r2SCAN with semicore states run on amorphous In-Zn oxide (In:Zn = 5:1), In atom (bonded to 6 O at 2.07 to 2.33 Å), defect-free, quenched sample 2 (remark: such values missed their lab check, which had only other elements; a learned potential made the glass) finished: indium-115 quadrupolar coupling C_Q = -202 MHz
r2SCAN run on reduced-density amorphous InGaZnO4 (ρ = 4.75 g cm⁻³), In atom (bonded to 5 O; 3.28 Å from the defect) at an O vacancy holding two H (charge +2; as one H on metal and a hydroxyl; the missing O was bonded to 2 In and 1 Ga; nearest metals Ga at 1.7 Å, In at 2.0 Å, In at 2.3 Å, In at 3.6 Å and Zn at 4.6 Å) (remark: such values missed their lab check, which had only other elements; a learned potential made the glass) finished: indium-115 quadrupolar coupling C_Q = -317 MHz, ηQ = 0.86